DFT results

## monoclinic (P21/c) Hf0.5Zr0.5O2 with Y on 6.25% of the cation sites and compensating vacancies on 1.56% of the O sites, clamped to the polar phase's (111) plane at +1% biaxial strain, in its own lowest orientation, one quasi-random Hf15Zr15Y2O63 cell
r²SCAN+rVV10 results
remark: not checked against measurements; the monoclinic phase is strongly distorted
direction-averaged clamped-strain static permittivity: 32.1
strain-clamped static permittivity along the film normal, long axis at ~55° and twofold axis at ~55° to the normal, normal within its acute angle: 27.3
ε_∞ (mean): 4.66
smallest principal value of ε_r^S (static): 17.8
intermediate principal static dielectric constant (strain-clamped): 26.3
greatest principal value of the static relative permittivity tensor at zero strain change: 52.2

## a-InGaZnO4 obtained at a quenching rate of 270 K ps⁻¹, O atom (bonded to 2 In, 1 Ga and 1 Zn; 3.60 Å from the defect) at interstitial H (charge -1; as a hydroxyl; nearest metals Zn at 2.4 Å, Zn at 2.4 Å, In at 2.5 Å, Ga at 2.6 Å and In at 2.6 Å)
HSE06 on r²SCAN geometries results
remark: such values missed their lab check; a learned potential made the glass; metals trap two of the electrons, and in HSE06 such forms are almost never as stable as charge +1
¹⁷O QCC (C_Q): -3.48 MHz

## CH3C(CH2)(CH3)N(a) → CH3C(CH2)CH3(a) + N(a) step on an ε-TaN(10-11) slab terminated by N
harmonic transition-state theory on r²SCAN+rVV10//rev-vdW-DF2 results
remark: the same calculation in rev-vdW-DF2 missed its lab check on barriers
log10 of the forward rate constant in s⁻¹ at 200 °C: 5.6
log10 of the forward rate constant in s⁻¹ at 300 °C: 7.0
log10 of the forward rate constant in s⁻¹ at 400 °C: 8.0
common logarithm of the rate constant of the back reaction in s⁻¹ per site, at 300 °C and unit coverages: 2.1

## m-HfO2, As_O, on O bonded to 4 Hf at 2.20 Å on average, magnetization 1 μB per cell at charge +4 and 0 μB per cell at charge +3
HSE06 results
remark: it has rearranged away from the named sites; one charge is never the lowest (negative U); an unsure charge correction; the host also self-traps holes; such values missed their lab check
luminescence band width at 0 K for capture of a hole by the defect with charge +3: 0.47 eV